{"compound": "a-HfO2 slab with 6.7 surface OH per nm²", "system": "reaction C5H9O2* + H2O → tBuCOOH + OH* at a full inhibitor layer of pivalic acid (bound by tBuCOOH + OH* → C5H9O2* + H2O; 3.3 per nm²), simulation cell cross-section 1.19 nm²", "method": "rev-vdW-DF2//r²SCAN+rVV10", "remark": "r2SCAN+rVV10 missed its lab check on layers' densities and losses; a higher saddle may lie on the way; includes a rearrangement of the surface; one patch of a glass that a learned potential made", "activation energy from the adsorbed state [eV]": 1.01}
{"compound": "bare Ru(0001)", "system": "reaction [C4H9Si]H* + Hf(NMe2)4 → [C4H9Si]Hf(NMe2)3* + HNMe2 (Hf(NMe2)4 = tetrakis(dimethylamido)hafnium) at a full inhibitor layer of butylsilane (bound by SiH3(nBu) → SiC4H10* + H2; 6.3 per nm²), 1.57 nm² cell", "method": "optB88-vdW//r²SCAN+rVV10", "remark": "not checked against measurements; from a constrained structure, not a true saddle; the reference layer relaxed to a lower form", "ΔE‡ relative to the separated reactants [eV]": 10.62, "activation energy from the adsorbed state [eV]": 11.49}
{"compound": "bare W(110)", "system": "H2 adsorbed on a full inhibitor layer of CF3COOH (bound by CF3COOH → C2OF3* + O* + ½ H2; 3.4 per nm²), 1.48 nm² cell", "method": "r²SCAN+rVV10", "remark": "this method missed its lab check on layers' densities and losses", "energy of molecular adsorption, with negative values meaning bound [eV]": -0.14}
{"compound": "bare TiN(100)", "system": "reaction MoO2(acac)2 → C10H13MoO6* + H* (by C-H scission, with the H going to the surface's N; MoO2(acac)2 = bis(acetylacetonato)dioxomolybdenum), 1.78 nm² cell", "method": "RPBE//r²SCAN+rVV10", "remark": "r2SCAN+rVV10 missed its lab check on barriers; crowded by its periodic images", "ΔE‡ relative to the separated reactants [eV]": -0.44}
{"compound": "a-SiO2 slab with 4.1 surface OH per nm²", "system": "reaction O-H* + AlH3(NMe3) → O-AlH2(NMe3)* + H2 (AlH3(NMe3) = trihydrido(trimethylamine)aluminium) at a full inhibitor layer of (dimethylamino)trimethylsilane (bound by SiMe3(NMe2) + H* → SiC3H9* + C2H7N; 2.8 per nm²), less one molecule per cell,, lateral cell area 1.45 nm², under 10 Pa of gas", "method": "transition-state theory on ωB97M-V//r²SCAN+rVV10", "remark": "not checked against measurements; one patch of a glass that a learned potential made; the slab has a lower form; with estimated vibrations", "base-10 logarithm of the unimolecular rate constant from the adsorbed state in s⁻¹ at 250 °C": 3.4}
{"compound": "Co native oxide surface model: wurtzite CoO(0001), 5.7 OH/nm², all bridging", "system": "reaction Ru(tmm)(CO)3 → C7H5O3Ru* + H* (by C-H scission; Ru(tmm)(CO)3 = tricarbonyl(trimethylenemethane)ruthenium) at a full inhibitor layer of butanethiol (bound by BuSH + OH* → C4H9S* + H2O; 5.7 per nm²), simulation cell cross-section 1.40 nm²", "method": "optB88-vdW//r²SCAN+rVV10", "remark": "not checked against measurements; a structure isn't fully relaxed; from a constrained structure, not a true saddle; this method nearly closes the oxide's gap", "ΔE‡ relative to the separated reactants [eV]": 6.04, "activation energy from the adsorbed state [eV]": 6.54, "change in transition-state energy on inhibition, inhibited minus uninhibited, most favourable site on each surface [eV]": 5.84}
{"compound": "bare Cu(111) surface", "system": "tricarbonyl(1,3-cyclohexadiene)ruthenium adsorbed on a full inhibitor layer of butanethiol (bound by BuSH → C4H9S* + ½ H2; 6.1 per nm²), simulation cell cross-section 1.48 nm²", "method": "optB88-vdW//r²SCAN+rVV10", "remark": "not checked against measurements", "energy of molecular adsorption, with negative values meaning bound [eV]": -0.53}
{"compound": "amorphous MoO3 with 4.1 OH per nm² (a model of molybdenum's native oxide)", "system": "reaction C6H11* + H2 → C6H12 + H* at a full inhibitor layer of 3-hexyne (bound by hexyne + H* → C6H11*; 2.7 per nm²), 1.46 nm² cell, gas at 10 Pa", "method": "transition-state theory on optB88-vdW//r²SCAN+rVV10", "remark": "r2SCAN+rVV10 missed its lab check on layers' densities and losses; one patch of a glass that a learned potential made; the loss may only thin the layer", "log10(net TOF / s⁻¹) at 150 °C, without competing reactions": -15.8, "log10(net TOF / s⁻¹) at 250 °C, without competing reactions": -12.1, "log10(net TOF / s⁻¹) at 350 °C, without competing reactions": -9.6, "log10(net TOF / s⁻¹) at 450 °C, without competing reactions": -7.8}
{"compound": "hydroxylated (-111) surface of monoclinic ZrO2, with 4.5 bridging OH groups per nm²", "system": "reaction Zr(NMe2)4 → Zr(NMe2)3* + NMe2* (Zr(NMe2)4 = tetrakis(dimethylamido)zirconium) at a full inhibitor layer of aniline (bound by aniline + OH* → C6H6N* + H2O; 2.3 per nm²), less one molecule per cell,, simulation cell cross-section 1.33 nm²", "method": "ωB97M-V//r²SCAN+rVV10", "remark": "not checked against measurements; other bonds change too", "reaction energy from the separated reactants to the adsorbed products [eV]": -2.74}
{"compound": "a-Al2O3 with 7.2 F/nm²", "system": "reaction Ru(EtCp)2 → Ru(EtCp)* + EtCp* (Ru(EtCp)2 = bis(ethylcyclopentadienyl)ruthenium), lateral cell area 1.11 nm², under 10 Pa of gas", "method": "transition-state theory on rev-vdW-DF2//r²SCAN+rVV10", "remark": "this method missed its lab check on sticking probabilities; an unconfirmed saddle; crowded by its periodic images; one patch of a glass that a learned potential made; the product can fall back, so it assumes a further step that takes 1 s; the saddle may be that of another motion; the slab has a lower form; with estimated vibrations", "log10(net TOF / s⁻¹) at 150 °C, without competing reactions": -39.4, "log10(net TOF / s⁻¹) at 250 °C, without competing reactions": -34.6, "log10(net TOF / s⁻¹) at 350 °C, without competing reactions": -31.2, "log10(net TOF / s⁻¹) at 450 °C, without competing reactions": -28.8}
{"compound": "hydroxylated wurtzite ZnO(0001), with 5.6 bridging OH per nm²", "system": "reaction [C6H6N]* + Ru(EtCp)2 → EtCp* + [C6H6N]Ru(EtCp) (Ru(EtCp)2 = bis(ethylcyclopentadienyl)ruthenium) at a full inhibitor layer of aniline (bound by aniline + OH* → C6H6N* + H2O; 4.9 per nm²), 1.44 nm² cell, gas at 10 Pa", "method": "transition-state theory on rev-vdW-DF2//r²SCAN+rVV10", "remark": "not checked against measurements; a surface atom is drawn up, over an unknown barrier; from a constrained structure, not a true saddle; the polar slab has an unscreened field; with estimated vibrations", "Arrhenius activation energy for reaction from the adsorbed state (250 °C) [eV]": 5.53, "base-10 logarithm of the unimolecular rate constant from the adsorbed state in s⁻¹ at 250 °C": -39.7, "log10 of the reactive sticking probability at 250 °C": -52.4}
{"compound": "Si(100) (2×1) reconstructed surface with every dimer atom capped by one H", "system": "reaction Si-H* + Mo(NtBu)2(NMe2)2 → Si-Mo(NtBu)2(NMe2)* + HNMe2 (Mo(NtBu)2(NMe2)2 = bis(tert-butylimido)bis(dimethylamido)molybdenum), simulation cell cross-section 2.36 nm²", "method": "rev-vdW-DF2//r²SCAN+rVV10", "remark": "not checked against measurements", "reaction energy between isolated reactants and isolated products [eV]": -0.42}
{"compound": "bare Mo(110) surface", "system": "reaction [C2H5S]* + Mo(CO)6 → [C2H5S]Mo(CO)5* + CO at a full inhibitor layer of diethyl sulfide (bound by Et2S → C2H5S* + C2H5*; 2.6 per nm²), lateral cell area 1.54 nm², under 10 Pa of gas", "method": "transition-state theory on optB88-vdW//r²SCAN+rVV10", "remark": "not checked against measurements; from a constrained structure, not a true saddle; with estimated vibrations", "Arrhenius activation energy for reaction from the adsorbed state (250 °C) [eV]": 1.04, "base-10 logarithm of the unimolecular rate constant from the adsorbed state in s⁻¹ at 250 °C": -1.0, "log10(k_−1/s⁻¹) for the reverse step at 250 °C": 9.2, "log10 of the reactive sticking probability at 250 °C": -12.2}
{"compound": "Si0.5Ge0.5(100)-(2×1):H (1 H per dimer atom)", "system": "reaction Ru(dmbd)(CO)3 → Ru(dmbd)(CO)2* + CO (Ru(dmbd)(CO)3 = tricarbonyl(2,3-dimethylbutadiene)ruthenium), simulation cell cross-section 1.22 nm²", "method": "HSE06-D3(BJ)//r²SCAN+rVV10", "remark": "not checked against measurements; one random arrangement of the alloy", "reaction energy from the separated reactants to the adsorbed products [eV]": 0.09, "reaction energy between isolated reactants and isolated products [eV]": 0.26, "desorption energy E_des of the gas-phase product [eV]": 0.17}
{"compound": "bare Pt(111)", "system": "bis(acetylacetonato)dioxomolybdenum adsorbed, 1.67 nm² cell", "method": "transition-state theory on optB88-vdW//r²SCAN+rVV10", "remark": "not checked against measurements; its electronic state is in doubt", "Arrhenius E_a for molecular desorption at 250 °C [eV]": 1.75, "decadic logarithm of the molecular desorption rate constant in s⁻¹ at 150 °C": 2.9, "decadic logarithm of the molecular desorption rate constant in s⁻¹ at 250 °C": 6.9, "decadic logarithm of the molecular desorption rate constant in s⁻¹ at 350 °C": 9.6, "decadic logarithm of the molecular desorption rate constant in s⁻¹ at 450 °C": 11.5}
{"compound": "amorphous WO3 with 4.1 OH/nm² (model of the native oxide on W)", "system": "reaction Ru(chd)(CO)3 → C9H7O3Ru* + H* (by C-H scission; Ru(chd)(CO)3 = tricarbonyl(1,3-cyclohexadiene)ruthenium), simulation cell cross-section 1.46 nm²", "method": "r²SCAN+rVV10", "remark": "an unconfirmed saddle; one patch of a glass that a learned potential made", "lower bound for the imaginary normal-mode frequency of the first-order saddle point [cm⁻¹]": 1242}